Formula	System	Theory	Remark	Oxygen-17 quadrupolar coupling C_Q [MHz]
amorphous InGaZnO4	O atom (bonded to 3 In and 1 Ga; to 2 In and 1 Ga without the defect; 2.63 Å from the defect) at interstitial H (charge -1; as H on metal; nearest metals In at 1.8 Å, In at 1.8 Å, Ga at 2.7 Å, Ga at 3.1 Å and In at 3.2 Å)	LAK on r2SCAN geometries	such values missed their lab check; a learned potential made the glass; usually not the lowest form at this charge	-1.51